YAuAgAl (F-43m) by PET-OMAD-S (machine-learned potential) (remark: without LO-TO splitting) -> highest zone-center phonon frequency 199 cm⁻¹
VCo$_{2}$Ga$_{3}$ (P4/mmm) by r2SCAN (remark: without LO-TO splitting) -> highest zone-center phonon frequency 282 cm⁻¹
Zn2PAt (I-42d) by PET-MAD-S 1.6 (machine-learned potential) (remark: without LO-TO splitting) -> highest zone-center phonon frequency 390 cm⁻¹
RuCu$_{2}$Al$_{3}$ (P4/mmm) by PET-OMat-S (machine-learned potential) (remark: without LO-TO splitting) -> highest zone-center phonon frequency 387 cm⁻¹
Ir$_{6}$Al$_{2}$B (Fm-3m) by PET-OMAD-S (machine-learned potential) (remark: without LO-TO splitting) -> highest zone-center phonon frequency 753 cm⁻¹
Cd$_{2}$SnBr$_{6}$ (C2/m) by rVV10 (remark: without LO-TO splitting) -> highest zone-center phonon frequency 153 cm⁻¹
Zr8Au (I4/mmm) by PBEsol (remark: without LO-TO splitting) -> highest zone-center phonon frequency 193 cm⁻¹
YPt$_{2}$Cu$_{2}$ (I4/mmm) by PBEsol (remark: without LO-TO splitting) -> highest zone-center phonon frequency 202 cm⁻¹
MnFe3Ni (R3m) by PET-OMat-S (machine-learned potential) (remark: without LO-TO splitting) -> highest zone-center phonon frequency 276 cm⁻¹
ScZr$_{4}$Ru$_{5}$ (P4/mmm) by PET-MAD-S 1.6 (machine-learned potential) (remark: without LO-TO splitting) -> highest zone-center phonon frequency 291 cm⁻¹
Pb$_{2}$CdS$_{2}$Se (P1) by MACE-MPA-0 (machine-learned potential) (remark: without LO-TO splitting) -> highest zone-center phonon frequency 244 cm⁻¹
ordered TlBr$_{0.8}$I$_{0.2}$ (I4/mmm) by PET-MAD-S 1.6 (machine-learned potential) (remark: without LO-TO splitting) -> highest zone-center phonon frequency 103 cm⁻¹